Simulation summary

W3Ag [P2/m], neutral W vacancy (site 2 of 2), 24-atom cell / GGA-PBEsol / electronic DOS in a window of about ±0.4 eV centered on the Fermi energy: 0.697 states/eV per atom
cubic MgCdIn4O8 [F-43m, cubic], neutral O vacancy (next to 3 In and 1 Mg), 28-atom cell, μi = μi(pure element) / GGA-PBEsol / defect formation enthalpy ΔHf: 4.29 eV
B2NP [P3m1], neutral B vacancy (4-fold site), 36-atom cell, from the pure elements / DFT-LDA (remark: doubtful: it includes the strain energy of another functional's geometry) / defect formation enthalpy ΔHf: 0.81 eV
GaBN2 [P3m1], (11-20) surface, 7.2 Å film / PET-OMat-S (machine-learned potential) / surface energy per unit area: 0.51 J/m^2
cubic hafnium orthosilicate (HfSiO4) [F-43m, cubic], (110) surface, 8.7 Å thick / GGA-PBE / theoretical min. direct gap: 0.696 eV
tetragonal Hf2Au [I4/mmm, tetragonal] / r2SCAN+rVV10 / electronic DOS in a window of about ±0.4 eV centered on the Fermi energy: 0.410 states/eV per atom
tetragonal MoFePtNi(110) [P4mm, tetragonal], 7.6 Å thick / GGA-PBE / average nearest-neighbour interatomic distance: 2.505 Å / film thickness measured between the outermost atomic centers: 5.775 Å / shortest nearest-neighbor distance: 2.382 Å
CdZn3S3Se [Cm], P substituting for S (site 2 of 6), 8.33% P / GGA-PBEsol / lattice parameter along the a axis: 25.96 Å / b-axis length: 3.885 Å / unit-cell parameter c: 6.777 Å / mean dopant–neighbour distance over the 4 closest atoms: 2.379 Å / volume change per atom: 0.040 %